Formula; System; Theory; Remark; Result
one Cu atom on free-standing monolayer 1H-MoS2 with O in place of both S atoms of one column; -; HSE06+rVV10 on r²SCAN+rVV10 geometries; the same calculation in r2SCAN+rVV10 missed its lab check; "relative energy of the permeation transition state (reference: isolated atom) 2.49 eV; transition-state energy of through-layer migration, adatom on the pristine layer as reference 3.86 eV"
single Rh atom on freestanding pristine monolayer 1T-HfSe2; -; rev-vdW-DF2 on r²SCAN+rVV10 geometries; "the same calculation in r2SCAN+rVV10 missed its lab check; may not be converged"; relative energy of the permeation transition state (reference: isolated atom) -3.27 eV
lone potassium atom on a free-standing one-layer 1H-MoSe2 membrane with one vacant Se column (two Se atoms missing); -; RPBE on r²SCAN+rVV10 geometries; "the same calculation in r2SCAN+rVV10 missed its lab check; the highest hop lies on one face, not in the crossing"; "relative energy of the permeation transition state (reference: isolated atom) 3.41 eV; transition-state energy of through-layer migration, adatom on the pristine layer as reference 4.28 eV"
isolated Pd atom on free-standing monolayer octahedral (1T) PtSe2 with one Pt site vacant; -; RPBE on r²SCAN+rVV10 geometries; "the same calculation in r2SCAN+rVV10 missed its lab check; may not be converged; the highest hop lies on one face, not in the crossing"; "relative energy of the permeation transition state (reference: isolated atom) -1.61 eV; transition-state energy of through-layer migration, adatom on the pristine layer as reference 0.11 eV"
lone calcium atom on a free-standing one-layer 1H-MoS2 membrane with a top-side S vacancy dimer; -; rev-vdW-DF2 on r²SCAN+rVV10 geometries; the same calculation in r2SCAN+rVV10 missed its lab check; "relative energy of the permeation transition state (reference: isolated atom) 2.25 eV; transition-state energy of through-layer migration, adatom on the pristine layer as reference 3.60 eV"
isolated Cr atom on a suspended pristine InSe monolayer; -; RPBE on r²SCAN+rVV10 geometries; "the same calculation in r2SCAN+rVV10 missed its lab check; the top is a crossing of two electronic states"; relative energy of the permeation transition state (reference: isolated atom) -0.30 eV
isolated Cu atom on a suspended pristine InSe monolayer; -; r²SCAN+rVV10; "this method missed its lab check; may not be converged"; "relative energy of the permeation transition state (reference: isolated atom) -1.46 eV; energy change on moving one Cu atom from the bulk to the transition state for crossing the sheet 2.67 eV"
lone Ti atom on a free-standing 1H-MoS2 sheet, one layer thick, with Re substituting for one Mo; -; rev-vdW-DF2 on r²SCAN+rVV10 geometries; the same calculation in r2SCAN+rVV10 missed its lab check; "relative energy of the permeation transition state (reference: isolated atom) -1.89 eV; transition-state energy of through-layer migration, adatom on the pristine layer as reference 0.83 eV"
Cr adatom on free-standing 1H-MoSe2 monolayer with a MoSe_6 vacancy, one Mo removed with all six nearest Se; -; r²SCAN+rVV10; "this method missed its lab check; the empty opening is metastable"; "relative energy of the permeation transition state (reference: isolated atom) -4.27 eV; energy change on moving one Cr atom from the bulk to the transition state for crossing the sheet -0.53 eV; transition-state energy of through-layer migration, adatom on the pristine layer as reference -3.12 eV"
one W atom adsorbed on free-standing monolayer h-BN with a six-atom (one-ring) hole whose 6 rim atoms are each capped by one H; -; RPBE on r²SCAN+rVV10 geometries; "the same calculation in r2SCAN+rVV10 missed its lab check; the top is a crossing of two electronic states"; "relative energy of the permeation transition state (reference: isolated atom) 0.21 eV; transition-state energy of through-layer migration, adatom on the pristine layer as reference 0.09 eV"
lone niobium atom on a free-standing one-layer 1T-PtS2 membrane with one missing S atom in the top face; -; r²SCAN+rVV10; this method missed its lab check; "relative energy of the permeation transition state (reference: isolated atom) -4.79 eV; energy change on moving one Nb atom from the bulk to the transition state for crossing the sheet 1.98 eV"
one Bi atom on free-standing monolayer 1H-WS2 with two neighbouring empty S columns; -; rev-vdW-DF2 on r²SCAN+rVV10 geometries; the same calculation in r2SCAN+rVV10 missed its lab check; "relative energy of the permeation transition state (reference: isolated atom) 1.86 eV; transition-state energy of through-layer migration, adatom on the pristine layer as reference 2.19 eV"
Rh single atom on free-standing 1L 1H-MoS2 with an opposite-face S divacancy at minimum separation, at 4% biaxial tensile strain; -; r²SCAN+rVV10; "this method missed its lab check; may not be converged"; "relative energy of the permeation transition state (reference: isolated atom) -4.79 eV; energy change on moving one Rh atom from the bulk to the transition state for crossing the sheet 1.00 eV; transition-state energy of through-layer migration, adatom on the pristine layer as reference -1.57 eV"
Hf adatom on free-standing O-doped 1H-WS2 monolayer (one upper-face S replaced by O); -; HSE06+rVV10 on r²SCAN+rVV10 geometries; the same calculation in r2SCAN+rVV10 missed its lab check; "relative energy of the permeation transition state (reference: isolated atom) -0.46 eV; transition-state energy of through-layer migration, adatom on the pristine layer as reference 1.53 eV"
one Al atom on free-standing pristine monolayer 1T-HfSe2; -; RPBE on r²SCAN+rVV10 geometries; "the same calculation in r2SCAN+rVV10 missed its lab check; may not be converged"; relative energy of the permeation transition state (reference: isolated atom) 0.53 eV
isolated Sn atom on a suspended pristine GaSe monolayer; -; RPBE on r²SCAN+rVV10 geometries; "the same calculation in r2SCAN+rVV10 missed its lab check; may not be converged"; relative energy of the permeation transition state (reference: isolated atom) 1.41 eV
lone iridium atom on a free-standing one-layer 1T-HfSe2 membrane with one missing Se atom in the top face; -; rev-vdW-DF2 on r²SCAN+rVV10 geometries; "the same calculation in r2SCAN+rVV10 missed its lab check; may not be converged"; "relative energy of the permeation transition state (reference: isolated atom) -5.71 eV; transition-state energy of through-layer migration, adatom on the pristine layer as reference -0.32 eV"
lone antimony atom on a free-standing one-layer 1H-WS2 membrane with one vacant S column (two S atoms missing); -; r²SCAN+rVV10; this method missed its lab check; "relative energy of the permeation transition state (reference: isolated atom) 1.72 eV; energy change on moving one Sb atom from the bulk to the transition state for crossing the sheet 4.51 eV; transition-state energy of through-layer migration, adatom on the pristine layer as reference 1.96 eV"
one Cl atom on free-standing graphene with a six-atom hole (one ring) whose 6 rim atoms are replaced by N; -; r²SCAN+rVV10; "not checked against measurements; roughly relaxed, and needn't be a minimum or a saddle"; energy relative to the free atom (held at the neck of the widest channel) 0.07 eV
one C atom on a free-standing trigonal prismatic (1H) WS2 monolayer with one top-plane S atom removed; -; RPBE-D3(0) on r²SCAN+rVV10 geometries; "r2SCAN+rVV10 missed the one such barrier measured; bonds of the sheet break open; partly strain, at r2SCAN+rVV10's lattice constant"; transition-state energy ETS for penetration (isolated-atom reference) -1.85 eV
single Mo atom on freestanding h-BN monolayer with a 21.8° tilt grain boundary of pentagon-heptagon (5-7) pairs containing N-N bonds; -; r²SCAN+rVV10; "this method missed its lab check; the highest hop lies on one face, not in the crossing"; "relative energy of the permeation transition state (reference: isolated atom) 0.55 eV; energy change on moving one Mo atom from the bulk to the transition state for crossing the sheet 6.55 eV; transition-state energy of through-layer migration, adatom on the pristine layer as reference 0.80 eV"
single Ir atom on freestanding h-BN monolayer with a 21.8° tilt grain boundary of pentagon-heptagon (5-7) pairs containing N-N bonds; -; rev-vdW-DF2 on r²SCAN+rVV10 geometries; "the same calculation in r2SCAN+rVV10 missed its lab check; the highest hop lies on one face, not in the crossing"; "relative energy of the permeation transition state (reference: isolated atom) -0.66 eV; transition-state energy of through-layer migration, adatom on the pristine layer as reference 0.34 eV"
one bromine atom on free-standing single-layer hexagonal BN containing a single nitrogen vacancy; the relaxed defect's two sides differ, and one is called the upper; HSE06-D3(BJ) on r²SCAN+rVV10 geometries; "r2SCAN+rVV10 missed the one such barrier measured; partly strain, at r2SCAN+rVV10's lattice constant"; "transition-state energy ETS for penetration (isolated-atom reference) 2.49 eV; energy relative to ½ Br2 (at the transition state for passing through) 3.64 eV; energy relative to an adatom on the pristine sheet (at the transition state for passing through) 2.92 eV"
single Cr atom on freestanding pristine monolayer 1T-HfS2; -; RPBE on r²SCAN+rVV10 geometries; "the same calculation in r2SCAN+rVV10 missed its lab check; may not be converged"; relative energy of the permeation transition state (reference: isolated atom) 0.78 eV
one Ta atom on free-standing monolayer 1H-MoS2 with two neighbouring empty S columns; -; r²SCAN+rVV10; this method missed its lab check; "relative energy of the permeation transition state (reference: isolated atom) -5.68 eV; energy change on moving one Ta atom from the bulk to the transition state for crossing the sheet 2.63 eV; transition-state energy of through-layer migration, adatom on the pristine layer as reference -2.56 eV"
isolated Mo atom on a suspended pristine GaS monolayer; -; HSE06+rVV10 on r²SCAN+rVV10 geometries; "the same calculation in r2SCAN+rVV10 missed its lab check; the top is a crossing of two electronic states; the highest hop lies on one face, not in the crossing"; relative energy of the permeation transition state (reference: isolated atom) -0.26 eV
one Ta atom on free-standing monolayer 1H-MoSe2 with one Se vacancy in the upper face; -; RPBE on r²SCAN+rVV10 geometries; "the same calculation in r2SCAN+rVV10 missed its lab check; the path crosses beside the opening"; "relative energy of the permeation transition state (reference: isolated atom) -1.28 eV; transition-state energy of through-layer migration, adatom on the pristine layer as reference 0.43 eV"
one Ru adatom on free-standing graphene with a V2(H)4 divacancy, i.e. one H bonded to each of the 4 rim atoms; -; r²SCAN+rVV10; this method missed its lab check; "relative energy of the permeation transition state (reference: isolated atom) -1.96 eV; energy change on moving one Ru atom from the bulk to the transition state for crossing the sheet 4.71 eV; transition-state energy of through-layer migration, adatom on the pristine layer as reference -0.52 eV"
one Mg atom on free-standing pristine monolayer 1H-MoSe2; -; r²SCAN+rVV10; "this method missed its lab check; the saddle is unconfirmed"; "relative energy of the permeation transition state (reference: isolated atom) 2.81 eV; energy change on moving one Mg atom from the bulk to the transition state for crossing the sheet 4.62 eV"
one Pt atom on free-standing 1H-MoS2 single layer with one column of S (upper and lower) substituted by O; -; rev-vdW-DF2 on r²SCAN+rVV10 geometries; the same calculation in r2SCAN+rVV10 missed its lab check; "relative energy of the permeation transition state (reference: isolated atom) 1.05 eV; transition-state energy of through-layer migration, adatom on the pristine layer as reference 4.13 eV"
single K atom on freestanding pristine monolayer 1T-HfS2; -; RPBE on r²SCAN+rVV10 geometries; "the same calculation in r2SCAN+rVV10 missed its lab check; may not be converged"; relative energy of the permeation transition state (reference: isolated atom) 3.99 eV
one Zr atom on free-standing monolayer 1H-MoS2 with Nb in place of one Mo; -; HSE06+rVV10 on r²SCAN+rVV10 geometries; the same calculation in r2SCAN+rVV10 missed its lab check; "relative energy of the permeation transition state (reference: isolated atom) -1.94 eV; transition-state energy of through-layer migration, adatom on the pristine layer as reference 1.19 eV"